Q: What does DFT-r2SCAN give for TiTa5 [P21/m]?
A: The formation energy per atom is 0.04 eV/atom.

Task: estimate the the study of a defect (r²SCAN, against HSE06's band edges, with one trapped carrier's self-interaction removed) result for a germanium atom occupying an arsenic lattice site (GeAs) in SbO(AsO4) [P2_12_12_1, orthorhombic].
Answer: ΔH_f of the defect at E_F = E_VBM + E_g/2 in its most favorable growth limit 1.65 eV